Calculated properties

When the aqueous oxidation of the Si-H bond of Si(GeH3)3-H (a cluster model of SiGe) by H2O2 with NH3 (3 further explicit waters, etchant at 1 mol/L, its parts already together, multistep oxidation) is calculated with B3LYP-D4/C-PCM (remark: this method missed its lab check), the Gibbs energy rise at 25 °C (between the two points that set ωB97M-V's barrier) is 111.0 kJ/mol. When interstitial Cl in TaN (space group P-6m2) (most stable site, Cl takes a site of N and pushes that atom out, Cl next to 6 Ta and 4 N, host N displaced off the lattice sites, Cl taken from Cl2 gas) is calculated with r2SCAN+rVV10 on rescaled r2SCAN geometries (remark: not checked against measurements; the small cell strains the interstitial, raising its energy), the solution energy (without zero-point energy) is 9.04 eV and the solution energy (with zero-point energy from r2SCAN) is 9.11 eV.